First-principles data

short-circuited VN(001)/PbTiO3(001)/VN(001) heterostructure with PbTiO3 in the tetragonal P4mm phase, 16 cation planes thick, ending in TiO2 below and PbO above, rock-salt VN strained to fit the film, abrupt single-domain model, polarized away from the top interface, planes counted from the interface that the polarization points away from | r²SCAN+rVV10 (remark: not checked against measurements; the electrode is strained by up to 5.3%) | average Bader charge of the cations in cation plane 13 1.42 e | average Bader charge of the cations in cation plane 14 2.27 e | average Bader charge of the cations in cation plane 15 1.44 e | average Bader charge of the cations in cation plane 16 1.99 e
a shorted capacitor of tetragonal (P4mm) BaTiO3 (001) between Al(001) electrodes, 16 cation planes thick, ending in TiO2 below and BaO above, fcc Al strained to fit the film, started as one domain, polarized toward the top interface, polarity named as it started, planes counted from the interface that the polarization points away from | r²SCAN+rVV10 (remark: not checked against measurements; the film split into two opposed domains, so its polarization and field are only means; an electrode reconstructed) | average Bader charge of the cations in cation plane 13 2.25 e | average Bader charge of the cations in cation plane 14 1.56 e | average Bader charge of the cations in cation plane 15 2.22 e | average Bader charge of the cations in cation plane 16 1.48 e